Ge (Fd-3m, No. 227), 30° Shockley partial dislocation with an Cu interstitial, Burgers vector 1/6⟨112⟩, line along ⟨110⟩, glide plane (111), core structure: glide set, with its core atoms paired along the line, one defect per 16.1 Å of line / r²SCAN / nearest-neighbor distance of Cu in bulk, q = +1: 2.45 Å / net charge on the copper atom from Löwdin population analysis, for the bulk defect with total charge +1: 0.83 e